At the r²SCAN+rVV10 level, a surface F atom (bonded to Al; 0.3 Å above the adsorbate-free surface's top heavy atom) beside intact adsorbed aniline on amorphous Al2O3 with 7.2 F per nm² (coverage 0.90 per nm²) (remark: one small patch, and a learned potential made the glass; the surface is metastable, as it has a lower form; a bond of the surface opens) shows an interatomic distance between bonded F and Al atoms of 1.67 angstrom.